DFT results

crystal  functional  result
Co₂AlSi₂(11-20)/GaP(110) junction  r2SCAN+rVV10  minimum distance across the interface d_min 2.22 Å; dipole-induced potential shift at the interface 0.31 eV
I4/m Ti5Se4(110) on P2/c ScTaO4(010)  r2SCAN+rVV10  minimum distance across the interface d_min 2.00 Å; dipole-induced potential shift at the interface 0.11 eV
YBO₃(100)/CrSi₂(10-10) junction  r2SCAN+rVV10  minimum distance across the interface d_min 2.00 Å
NiGe(001)/Bi₄Si₃O₁₂(100) junction  r2SCAN+rVV10  minimum distance across the interface d_min 1.84 Å; dipole-induced potential shift at the interface 0.84 eV
hexagonal NbN(10-10)/CaCN₂(01-12) junction  r2SCAN+rVV10  minimum distance across the interface d_min 2.07 Å; dipole-induced potential shift at the interface 1.44 eV
Co₂MnSn(110)/CdSnP₂(110) junction  r2SCAN+rVV10  minimum distance across the interface d_min 2.11 Å; dipole-induced potential shift at the interface 0.11 eV
Im-3m W(110) on P-3m1 HfS2(0001)  r2SCAN+rVV10  minimum distance across the interface d_min 2.42 Å; dipole-induced potential shift at the interface -0.20 eV
Mo₂B(001)/CuSbS₂(001) junction  r2SCAN+rVV10  minimum distance across the interface d_min 2.38 Å; dipole-induced potential shift at the interface -0.01 eV
Cr(100)/PdSe₂(001) junction  r2SCAN+rVV10  minimum distance across the interface d_min 2.49 Å; dipole-induced potential shift at the interface -1.07 eV
TiSi(210)/B(01-12) junction  r2SCAN+rVV10  minimum distance across the interface d_min 2.14 Å; dipole-induced potential shift at the interface -0.19 eV
Pt₂Si(100)/GaSe(0001) [P6₃/mmc] junction  r2SCAN+rVV10  minimum distance across the interface d_min 2.64 Å; dipole-induced potential shift at the interface 0.94 eV
Pm-3m ThTe(110) on P-4m2 Ga2AsP(100) [zincblende (110)]  r2SCAN+rVV10  minimum distance across the interface d_min 2.92 Å; dipole-induced potential shift at the interface -1.94 eV
HfRu(100)/SrSb₂O₆(10-12) junction  r2SCAN+rVV10  minimum distance across the interface d_min 1.86 Å; dipole-induced potential shift at the interface -0.05 eV
V₃B₄(001)/InGaO₃(11-20) junction  r2SCAN+rVV10  minimum distance across the interface d_min 1.86 Å; dipole-induced potential shift at the interface 0.43 eV
Al(111)/Na₂Se(111) junction  r2SCAN+rVV10  minimum distance across the interface d_min 2.94 Å; dipole-induced potential shift at the interface 1.55 eV
IrSi(101)/GaSb(110) junction  r2SCAN+rVV10  minimum distance across the interface d_min 2.45 Å; dipole-induced potential shift at the interface 0.79 eV
MgAg(110)/Sb₂Te₃(0001) junction  r2SCAN+rVV10  minimum distance across the interface d_min 2.79 Å; dipole-induced potential shift at the interface -0.13 eV
P(010)/IrSb₃(110) junction  r2SCAN+rVV10  minimum distance across the interface d_min 2.28 Å
PdTe₂(0001)/HfS₂(0001) junction  r2SCAN+rVV10  minimum distance across the interface d_min 3.41 Å; dipole-induced potential shift at the interface -0.40 eV
NbPd₃(112)/ZnPtF₆(01-12) junction  r2SCAN+rVV10  minimum distance across the interface d_min 1.92 Å; dipole-induced potential shift at the interface -2.54 eV
TiTc(111)/MgTiO₃(0001) junction  r2SCAN+rVV10  minimum distance across the interface d_min 2.02 Å; dipole-induced potential shift at the interface 1.34 eV
Co₂Si(001)/KDyS₂(10-14) junction  r2SCAN+rVV10  minimum distance across the interface d_min 2.27 Å; dipole-induced potential shift at the interface 1.53 eV
Nb₃Te(110)/AlP(110) junction  r2SCAN+rVV10  minimum distance across the interface d_min 2.46 Å; dipole-induced potential shift at the interface -1.13 eV
TiC(100)/AgGaS₂(110) junction  r2SCAN+rVV10  minimum distance across the interface d_min 2.13 Å; dipole-induced potential shift at the interface -1.11 eV
P4/mmm MnIr(101) on P21/c La2Si2O7(001)  r2SCAN+rVV10  minimum distance across the interface d_min 1.97 Å; dipole-induced potential shift at the interface 1.48 eV
Mo₂B(101)/Ta₂O₅(100) junction  r2SCAN+rVV10  minimum distance across the interface d_min 2.04 Å; dipole-induced potential shift at the interface -0.91 eV
PrPt₂(100)/SrMnO₃(100) junction  r2SCAN+rVV10  minimum distance across the interface d_min 2.25 Å; dipole-induced potential shift at the interface -2.30 eV
FeNi₃(110)/NiO(100) junction  r2SCAN+rVV10  minimum distance across the interface d_min 1.98 Å; dipole-induced potential shift at the interface 0.38 eV
R-3m LiPb(10-11) on F-43m BP(110)  r2SCAN+rVV10  minimum distance across the interface d_min 2.35 Å; dipole-induced potential shift at the interface -2.42 eV
Y₂C(0001)/CuScS₂(11-20) junction  r2SCAN+rVV10  minimum distance across the interface d_min 2.72 Å; dipole-induced potential shift at the interface 0.09 eV
MgAg(100)/trigonal GeO₂(10-11) junction  r2SCAN+rVV10  minimum distance across the interface d_min 1.98 Å
Ta₂N(10-10)/SiC(110) [F-43m] junction  r2SCAN+rVV10  minimum distance across the interface d_min 1.89 Å; dipole-induced potential shift at the interface -1.10 eV